Simulation summary

Crystal, Case, Method, "On-site force constant (stiffest axis, with all other atoms held) [eV/Å²]", "On-site force constant (middle axis, with all other atoms held) [eV/Å²]", "On-site force constant (softest axis, with all other atoms held) [eV/Å²]"
4H-SiC, "boron-oxygen pair (B_Si–O_C), 4H polytype, charge 0, Cs symmetry, atom: the defect's B, with 3 C as neighbours", r²SCAN, 22.0, 21.4, 9.07